Computed values

compound & case & functional & remark & mean Born effective charge of Y along a [e] & mean Born effective charge of Y along b [e] & mean Born effective charge of Y along c [e] & mean Born effective charge of O along a [e] & mean Born effective charge of O along b [e] & mean Born effective charge of O along c [e] \\
\hline
perovskite-phase BaZrO3 with Y occupying 1 of the Zr sites and F occupying 1 of the O sites in 8 formula units & minimum-energy configuration among those sampled, fully optimized, Cm symmetry, a ≤ b ≤ c in pseudocubic notation & PBEsol on r2SCAN+rVV10 geometries & not checked against measurements & 3.80 & 4.71 & 4.71 & -2.78 & -2.91 & -2.91 \\